First-principles data

- La5InAl5 (P-6m2, #187): r2SCAN stiffness coefficient c11 102 GPa, stiffness coefficient c12 34.2 GPa, stiffness coefficient c13 26.5 GPa, stiffness coefficient c33 125 GPa, stiffness coefficient c44 23.9 GPa
- CaPdSb (Pnma, #62): r2SCAN stiffness coefficient c11 106 GPa, stiffness coefficient c12 40.2 GPa, stiffness coefficient c13 49.1 GPa, stiffness coefficient c22 143 GPa, stiffness coefficient c23 72.4 GPa, stiffness coefficient c33 132 GPa
- NHS2O4F2 (P2_1, #4): r2SCAN+rVV10 stiffness coefficient c44 12.2 GPa, stiffness coefficient c55 7.7 GPa, stiffness coefficient c66 8.2 GPa, stiffness coefficient c15 1.1 GPa, stiffness coefficient c25 -1.7 GPa, stiffness coefficient c35 -1.5 GPa
- Hf4AgIn (Cmmm, #65): r2SCAN stiffness coefficient c44 71.2 GPa, stiffness coefficient c55 81.8 GPa, stiffness coefficient c66 72.6 GPa
- CaFeF5 (C2/c, #15): r2SCAN+U stiffness coefficient c11 185 GPa, stiffness coefficient c12 21.5 GPa, stiffness coefficient c13 60.4 GPa, stiffness coefficient c22 143 GPa, stiffness coefficient c23 51.7 GPa, stiffness coefficient c33 122 GPa
- In2AlCrO6 (R3): r2SCAN+U stiffness coefficient c15 -13.7 GPa
- Mn4SiAsP2 (Pmm2): r2SCAN stiffness coefficient c11 145 GPa, stiffness coefficient c12 52.1 GPa, stiffness coefficient c13 41.3 GPa, stiffness coefficient c22 179 GPa, stiffness coefficient c23 56.0 GPa, stiffness coefficient c33 156 GPa
- Ir2AuIn4 (R-3m, #166): r2SCAN stiffness coefficient c11 115 GPa, stiffness coefficient c12 79.1 GPa, stiffness coefficient c13 91.2 GPa, stiffness coefficient c33 184 GPa, stiffness coefficient c44 24.8 GPa, stiffness coefficient c14 -2.3 GPa
- C5H10N7NaO2 (P-1, #2): r2SCAN+rVV10 stiffness coefficient c44 17.3 GPa, stiffness coefficient c55 9.0 GPa, stiffness coefficient c66 6.3 GPa, stiffness coefficient c14 -5.3 GPa, stiffness coefficient c15 -3.2 GPa, stiffness coefficient c16 -1.7 GPa
- LiFeP3O9 (P2_12_12_1, #19): r2SCAN+U stiffness coefficient c44 24.1 GPa, stiffness coefficient c55 40.9 GPa, stiffness coefficient c66 52.8 GPa
- Ba2Sr2Au3 (I2_13, #199): r2SCAN stiffness coefficient c11 51.8 GPa, stiffness coefficient c12 16.7 GPa, stiffness coefficient c44 5.8 GPa
- BaPdAl (P2_13, #198): r2SCAN stiffness coefficient c11 61.0 GPa, stiffness coefficient c12 41.4 GPa, stiffness coefficient c44 11.6 GPa
- Ho2CuGe4O12 (P-1, #2): r2SCAN stiffness coefficient c24 -19.6 GPa, stiffness coefficient c25 -9.4 GPa, stiffness coefficient c26 -3.2 GPa, stiffness coefficient c34 -26.1 GPa, stiffness coefficient c35 -11.1 GPa, stiffness coefficient c36 -39.5 GPa
- YPdCuZn (R3m, #160): r2SCAN stiffness coefficient c11 160 GPa, stiffness coefficient c12 76.3 GPa, stiffness coefficient c13 59.5 GPa, stiffness coefficient c33 107 GPa, stiffness coefficient c44 28.8 GPa, stiffness coefficient c14 10.8 GPa
- Lu2Te4O11 (C2/c, #15): r2SCAN stiffness coefficient c46 -15.5 GPa
- Nb7Te12 (C2/m): r2SCAN+rVV10 stiffness coefficient c46 -0.1 GPa